Calculated properties

We ran HSE06 on r²SCAN geometries on an In atom (bonded to 4 O; 3.15 Å from the defect) at an O vacancy holding one H (charge -1; as H on metal; the missing O was bonded to 2 In, 1 Ga and 1 Zn; nearest metals In at 1.9 Å, Ga at 1.9 Å, Zn at 2.0 Å, In at 2.7 Å and Ga at 3.6 Å) in amorphous InGaZnO4 generated with a cooling rate of 270 K/ps (remark: such values missed their lab check, which had only other elements; a learned potential made the glass; it may ionize in a larger cell; metals trap two of the electrons, and in HSE06 such forms are almost never as stable as charge +1) and found that its ¹¹⁵In nuclear quadrupole coupling constant (C_Q) is 128 MHz.
When the reaction Ru(PhEt)(Et-chd) → Ru(PhEt)* + Et-chd (Ru(PhEt)(Et-chd) = (1-ethyl-1,4-cyclohexadiene)(ethylbenzene)ruthenium) at a full inhibitor layer of butylphosphonic acid (bound by BuPO3H2 + OH* → PC4H10O3* + H2O; 3.4 per nm²), less one molecule per cell, on amorphous SiO2 with 4.1 OH/nm² (lateral cell area 1.45 nm², under 10 Pa of gas) is calculated with transition-state theory on optB88-vdW//r²SCAN+rVV10 (remark: not checked against measurements; from a constrained structure, not a true saddle; one patch of a glass that a learned potential made; the constraint may raise the top; the separated products may be too high; the slab has a lower form; the true top may be higher; with estimated vibrations), the log10 of the site-normalised net rate (s⁻¹) at 150 °C, parallel reactions not considered is -24.4, the log10 of the site-normalised net rate (s⁻¹) at 250 °C, parallel reactions not considered is -19.4 and the log10 of the site-normalised net rate (s⁻¹) at 350 °C, parallel reactions not considered is -16.6.
We ran harmonic transition-state theory on RPBE//rev-vdW-DF2 on the reaction cyclo[CH2CH2CH2CH2CHCH]* → cyclo[CH2CH2CH2CHCHCH]* + H* on Ru(0001) and found that its log10 of the forward rate constant in s⁻¹ at 200 °C is 11.5, its log10 of the forward rate constant in s⁻¹ at 300 °C is 11.8, its log10 of the forward rate constant in s⁻¹ at 400 °C is 12.0, its log10(k_rev/s⁻¹) at 300 °C, per site at unit coverages is 7.0 and its base-10 logarithm of the reactive sticking coefficient at 300 °C is -6.2.
When an ordered monolayer of the thiol C11H24OS (R-SH → RS* + H*, R = 11-hydroxyundecyl, H* on a surface anion) on bare monoclinic HfO2(001) (2.53 molecules per nm², 2 per cell) is calculated with optB88-vdW on rev-vdW-DF2 geometries (remark: this kind of calculation missed its lab check; such changes were mostly too negative; includes a rearrangement of the surface), the WF shift vs. uncoated substrate (flat-band vacuum-level step) is -1.11 eV.